Computed values

r²SCAN+rVV10 run on TiO2-ended tetragonal SrTiO3(001) after HCl adsorption at 2.5 per nm² on the bare surface, lateral cell area of 1.21 nm² (remark: from a provisional projection) finished: ICOHP(H-O), mean for added H bonded to 1 O = -9.39 eV, ICOBI bond index of the H–O bonds, averaged over added H with O coordination number 1 = 0.77